Computed values

Li3Cl2I (I4/mmm), (100) surface, 3.9 Å film by PET-OMAD-S (machine-learned potential) => surface energy 0.1 J/m²
brookite titanium(IV) oxide(010) slab (Pbca), 4.6-Å-thick slab by Buckingham (force field) => surface energy 2.1 J/m² [expt.: TiO2 (brookite, Pbca): mean surface energy = 1 J/m² (calorimetry)]
NaCl-type magnesium selenide(110) slab, 7.8-Å-thick slab by PBE => surface energy 0.6 J/m²
Fe$_2$CoNi(110) slab (Pmmm), 8.1-Å-thick slab by SevenNet-l3i5 (machine-learned potential) => surface energy 1.9 J/m²
ZrTiGe2 (Amm2), (010) surface, 7.7 Å film by PET-OMAD-S (machine-learned potential) => surface energy 1.6 J/m²
SiGe2N4 (P21/m), (010) surface, 4.5 Å film by WC (remark: doubtful: it includes the strain energy of another functional's geometry) => surface energy 2.4 J/m²
Pb$_6$S$_5$Se(10$\bar{1}$0) slab (P$\bar{3}$m1), 10.9-Å-thick slab by PBEsol => surface energy 0.5 J/m²
lanthanum lutetium oxide (LaLuO$_3$) (P2$_1$/m), (010)-oriented surface, 7.5-Å-thick slab by r2SCAN (remark: doubtful: the cells may differ in a second way, such as a distortion that only some of them made, so their differences needn't come from the stated change) => surface energy 1.2 J/m²
MnRhP$_4$(110) slab (P2/m), 7.3-Å-thick slab by MACE-MPA-0 (machine-learned potential) => surface energy 1.0 J/m²
dicalcium silicide (Ca$_2$Si) (Fm$\bar{3}$m), (111)-oriented surface, 8.3-Å-thick slab by PBEsol (remark: doubtful: it includes the strain energy of another functional's geometry) => surface energy 0.6 J/m²
Ru$_2$CuAl(100) slab (Pmn2$_1$), 6.5-Å-thick slab by PW91 (remark: doubtful: it includes the strain energy of another functional's geometry) => surface energy 1.5 J/m²
rh-indium sesquioxide(0001) slab, 12.3-Å-thick slab by PBE => surface energy 1.0 J/m²
LaCuSbO(100) slab (P4/nmm), 8.2-Å-thick slab by revPBE => surface energy 0.6 J/m²
ordered Ga$_{0.5}$Al$_{0.5}$P(010) slab (Pmc2$_1$), 6.7-Å-thick slab by r2SCAN => surface energy 0.9 J/m²
Heusler Ni$_2$MnIn(110) slab, 8.6-Å-thick slab by PW91 (remark: doubtful: it includes the strain energy of another functional's geometry) => surface energy 1.3 J/m²
wolframite-type ScNbO4 (P2/c), (001) surface, 10.1 Å film by PBE (remark: doubtful: it includes the strain energy of another functional's geometry) => surface energy 1.1 J/m²